{"compound": "rhombohedral Ba2O6SbTa", "space_group": "R3", "method": "HSE06 hybrid DFT", "E_f [eV atom⁻¹]": -2.6}
{"compound": "AlO3Sc perovskite", "method": "HSE06 hybrid DFT", "calculated VBM–CBM gap [eV]": 6.6}
{"compound": "orthorhombic CsN8Sr4", "space_group": "Fmmm", "method": "r²SCAN+rVV10", "net spin moment [μ_B/atom]": 0.0}
{"compound": "orthorhombic Ag2SnTe3", "space_group": "Imm2", "method": "r²SCAN+rVV10", "bulk modulus B [GPa]": 44}